Computed values

Sn replacing Ni at the Σ9 (221) symmetric tilt boundary about [1-10] in CsCl-type NiAl, area per solute atom of 0.74 nm² by GGA-PBEsol (remark: not checked against measurements) -> ΔE_seg for the lowest-energy segregation site, bulk NiAl substitutional reference (negative = attractive) -1.79 eV
Cl replacing Al at the metastable variant of the coincidence interface between NiAl(110) and wurtzite AlN(000-1) with N termination, Al replaced by a solute atom 1.6 Å from the interface, coverage one solute per 0.93 nm², 8 and 11 surface cells matched, relative rotation 12.4°, AlN strained 3.7% and -2.7% by r²SCAN (remark: not checked against measurements; an idealized interface, with no sites tried inside the AlN; the clean interface may be only metastable; the solute relaxes over 1 Å off that site) -> solute segregation energy, referenced to a substitutional site in bulk NiAl (negative values favour segregation) -2.84 eV